Simulation summary

According to r2SCAN, AlB₂O₆Y in R3̄ has a density of 3.98 g/cm³, an energy above competing phases of 17 meV/atom and a cohesive energy of 6.88 eV/atom.